## orthorhombic AgPS (Pnma, #62), (100) surface plane, 17.7 Å thick
optB88-vdW results
electron affinity (EA): 4.58 eV

## HgNO3I (Pnma)
HSEsol results
theoretical E_gap: 3.50 eV

## tetragonal Ga₅LaPd (P4/mmm, #123), neutral C interstitial, 28-atom supercell, referenced to the pure elements
DFT (r2SCAN) results
formation energy E_f: 1.12 eV

## W3Ta2MoAl2 (Pm)
DFT (PBEsol) results
polycrystalline shear wave velocity: 3.019 km s⁻¹
Debye characteristic temperature from elastic data: 399.3 K